## AlSi$_{2}$C$_{2}$N (P3m1)
r2SCAN+rVV10 results
net magnetic moment: 0.00 μB/atom

## ilmenite magnesium titanate
r2SCAN with the gap of HSE06, with independent particles results
highest principal long-wave refractive index: 2.10
energy of the single oscillator that stands for its dispersion: 8.4 eV

## rock-salt scandium nitride
r²SCAN results
density: 4.30 g/cm³
energy above competing phases: -280 meV/atom
cohesive energy: 6.59 eV/atom
measured: density 4.21 g/cm³ (cubic, theoretical density), cohesive energy 6.7 eV per atom (rock-salt)

## Cs2BiSb (P212121)
r²SCAN results
shear modulus: 4 GPa
Young's modulus: 10 GPa

## Ga$_{6}$ON$_{5}$ (R3m)
r²SCAN results
bulk modulus: 184 GPa

## ordered Ta$_{0.25}$Nb$_{0.75}$C (Pm$\bar{3}$m)
linear response in PBEsol results
electron-phonon coupling λ: 0.78

## Ba3O2 (P4/nmm), spin-orbit: if heavy
r2SCAN with the coupling to phonons results
Sommerfeld coefficient γ in r2SCAN, with any correction for spin-orbit coupling: 7.50 mJ/(mol K²)

## Li$_{3}$HTe (Pm$\bar{3}$m), temperature: 900, bands: hse06, carriers: holes, doping: 19
strained cells' stresses (r2SCAN) results
longitudinal modulus, as AMSET was given it: 79 GPa

## AgP$_{3}$Se$_{6}$ (C2)
r2SCAN+rVV10 results
net magnetic moment: 0.00 μB/atom

## Sc$_{3}$H$_{2}$S$_{2}$ (R$\bar{3}$m)
r²SCAN results
volume: 14.1 Å³/atom

## Cu2AgSi3P3S3 (P31m)
r²SCAN results
volume: 18.5 Å³/atom

## BeSiO$_{3}$ (Ibam), temperature: 300
Boltzmann equation in the hybrid HSE06 results
mean lattice thermal conductivity at 300 K by the Boltzmann equation in HSE06: 30.73 W/(m K)
lattice thermal conductivity in HSE06 at 300 K in the worst direction: 26.0 W/(m K)
ratio of the best direction's lattice thermal conductivity to the worst's at 300 K by the Boltzmann equation in HSE06: 1.45
mean width of the phonons, as a share of their frequency, at 300 K by the Boltzmann equation in HSE06: 0.84 %
share of the lattice thermal conductivity that is tunnelling between modes at 300 K by the Boltzmann equation in HSE06: 1.65 %